{"formula": "Rb₂Se₂O₇", "sg": "C2/c, monoclinic", "xc": "DFT (r2SCAN)", "ΔE_hull [meV per atom]": 0.0, "cohesion energy [eV per atom]": 3.61, "mass per unit volume [g/cm3]": 3.66}
{"formula": "Na₂MgGeO₄", "sg": "Pc, monoclinic", "xc": "DFT (r2SCAN)", "ΔE_hull [meV per atom]": 0.0, "cohesion energy [eV per atom]": 4.60, "mass per unit volume [g/cm3]": 3.22}
{"formula": "Ag₂CdSiSe₂S₂", "sg": "C2, monoclinic", "xc": "DFT (r2SCAN)", "ΔE_hull [meV per atom]": 33, "cohesion energy [eV per atom]": 3.30, "mass per unit volume [g/cm3]": 5.03}
{"formula": "ThOS", "sg": "P4/nmm, tetragonal", "measured": "density 8.78 g/cm³ (tetragonal)", "xc": "DFT (r2SCAN)", "ΔE_hull [meV per atom]": 0.0, "cohesion energy [eV per atom]": 7.27, "mass per unit volume [g/cm3]": 8.68, "SOC-corrected formation energy [eV per atom]": -3.357}
{"formula": "InGa₂As₃", "sg": "Cc, monoclinic", "xc": "r2SCAN+rVV10", "ΔE_hull [meV per atom]": 11, "cohesion energy [eV per atom]": 3.38, "mass per unit volume [g/cm3]": 5.47}
{"formula": "IrS₂", "sg": "Pnma, orthorhombic", "measured": "cohesive energy 4.77 eV per atom, density 8.43 g/cm³ (298 K), formation enthalpy -33 kcal/mol, or -0.477 eV/atom (298 K)", "xc": "DFT (r2SCAN)", "ΔE_hull [meV per atom]": 0.0, "cohesion energy [eV per atom]": 4.86, "mass per unit volume [g/cm3]": 8.43, "SOC-corrected formation energy [eV per atom]": -0.517}
{"formula": "SiSe₂", "sg": "P2₁/c, monoclinic", "measured": "SiSe2 (Ibam): density 3.65 g/cm³; SiSe2 (phase not stated): cohesive energy 3.61 eV per atom (heats of formation)", "xc": "r2SCAN+rVV10", "ΔE_hull [meV per atom]": 0.0, "cohesion energy [eV per atom]": 3.91, "mass per unit volume [g/cm3]": 3.87}
{"formula": "CH8BeF4LiNO", "sg": "P21/c", "xc": "r2SCAN+rVV10", "ΔE_hull [meV per atom]": 34, "cohesion energy [eV per atom]": 4.08, "mass per unit volume [g/cm3]": 1.68}